Simulation summary

germanium, substitutional Co atom, charge 0, 1 unpaired e⁻, defect conc. 1E20/cm³ / HSE06 (partly with r2SCAN force constants) + T-matrix and Boltzmann transport (remark: the same calculation in r2SCAN missed its lab check; leaves out scattering by the defect's spin or reorientation; from a small supercell, whose images affect the defect strongly) / kL (T = 200 K): 45.4 W m-1 K-1 / kL (T = 400 K): 27.4 W m-1 K-1 / kL (T = 600 K): 19.9 W m-1 K-1
Pca2₁ ZrO2 with 12.5% Sc on cation sites, compensated by vacancies on 3.12% of O sites, Zr28Sc4O62 SQS supercell, one configuration, matched to the polar phase's (001) plane at 0% biaxial strain, own lowest-energy orientation / HSE06 on r2SCAN+rVV10 geometries (remark: not checked against measurements) / ΔE_HOMO relative to the polar Pca2_1 film, aligned at the anions: 0.00 eV / conduction-band offset relative to the polar Pca21 film (anion-aligned): 0.00 eV
4H-silicon carbide, Ga–H complex (Ga_Si–H_i), energetically preferred configuration in each charge state / r²SCAN (remark: the pair may not be bound; its two charges lie on unlike sites or axes; not checked against measurements) / transition level (2-/0) above Ev: 2.15 eV / pressure derivative of the (0/-2) level position above the valence-band maximum: -1 meV/GPa / shift per unit pressure of the (0/-2) trap depth measured from the conduction band edge, EC − ET: 3 meV/GPa
HZO (space group Pc), Mn-for-Hf substitution, polar orthorhombic phase, Hf and Zr in alternate (001) planes, charge -2, spin 5/2, about C1 symmetry, nucleus: Zr with 7 O at 2.06 to 2.26 Å, 3.43 Å from the atom with the most spin / DD-PBE0 on HSE06 geometries / net unpaired spin inside the atomic Voronoi polyhedron: 0.002 electrons
gaseous NClBr, name: bromochloronitrogen / binary-encounter-Bethe (BEB) theory on G0W0 levels//ωB97X-D3(BJ) (remark: not checked against measurements) / σ_ion (total, electron impact, 12 eV): 0.269 Å² / σ_ion (total, electron impact, 15 eV): 1.42 Å² / σ_ion (total, electron impact, 20 eV): 3.60 Å² / σ_ion (total, electron impact, 30 eV): 6.50 Å² / σ_ion (total, electron impact, 50 eV): 8.81 Å² / σ_ion (total, electron impact, 70 eV): 9.21 Å²
the aqueous cleavage of the Si-O bond of Si(OH)F2-OSiH3 (a cluster model of SiO2) by water, 4 further explicit waters, in pure water, associative path / ωB97M-V/SMD//B3LYP-D4 (remark: this method missed its lab check) / G_rel of the reactant complex (RC) at 25 °C, with the infinitely separated reactants set to zero: 19.2 kJ mol⁻¹ / G_rel of the 1st TS (forming Si–O bond, 25 °C, zero at separated reactants): 31.0 kJ mol⁻¹ / Gibbs free energy of the first intermediate (adduct) relative to the separated reactants at 25 °C: 20.6 kJ mol⁻¹ / G_rel of the 2nd TS (H transfer, 25 °C, reference: reactants at infinite separation): 28.9 kJ mol⁻¹ / second-intermediate free energy referenced to the free reactants (adduct, 25 °C): 21.2 kJ mol⁻¹ / relative Gibbs energy of the third transition state (hydrogen transfer, 25 °C, separated reactants = 0): 43.7 kJ mol⁻¹
arsenic selenide (space group C2/m), Au-for-As substitution, 4i lattice site bonded to 3 Se, mean bond length 2.47 Å, formation energies referenced to the elements in their standard phases / rev-vdW-DF2 with HSE06 band edges (remark: a lower state may be missing; not checked against measurements) / energy of defect formation with the Fermi level at the gap centre: 1.09 eV / favored charge state for the Fermi level at the gap center: -2 e
interstitial C near the interface of SiO2 on Si3N4, 1.3 Å into the amorphous SiO2 from interface 2, bonded to 1 N + 1 O + 1 Si at charge +2, bonded to 1 O + 2 Si at charge -2 / HSE06 (remark: one site in one model; shallow levels aren't counted; the defect moves or rebonds away from this site) / equilibrium trap charge state with EF at Ev of a-Si3N4: 0.00 e / q at EF = E_CBM of amorphous Si3N4: -2 e